First-principles data

SiH<sub>3</sub>Cl* on N(CH<sub>3</sub>)<sub>2</sub>-precovered Si-terminated t-MoSi<sub>2</sub>(112) (4.0 N(CH<sub>3</sub>)<sub>2</sub> per nm²), 1.24 nm² cell; rev-vdW-DF2; Si–H bond distance in the adsorbate: 1.49 Å; Si–Cl bond distance in the adsorbate: 2.07 Å
adsorbed SiH<sub>4</sub> on the mixed Ru/Si-terminated (110) surface of CsCl-type RuSi with a precoverage of 14.4 Si atoms per nm², 0.97 nm² cell; rev-vdW-DF2; Si–H bond distance in the adsorbate: 1.49 Å
SiH<sub>3</sub>Cl adsorbed on a silicon-terminated C54 TiSi<sub>2</sub>(111) surface already carrying 4.4 CH<sub>3</sub>CH(CH<sub>3</sub>)O per square nanometer, 1.36 nm² cell; rev-vdW-DF2 (remark: the surface itself rearranges; the layer rearranges into a lower form than its reference; an adsorbed state may be short-lived; the search may have missed a lower arrangement of the layer); Si–H bond distance in the adsorbate: 1.49 Å; Si–Cl bond distance in the adsorbate: 2.07 Å
SiH3Cl adsorbed on Co/Si-terminated CoSi(100) precovered with 8.5 Cl per nm², 1.17 nm² cell; rev-vdW-DF2 (remark: the surface itself rearranges; an adsorbed state may be short-lived); Si–H bond distance in the adsorbate: 1.49 Å; Si–Cl bond distance in the adsorbate: 2.08 Å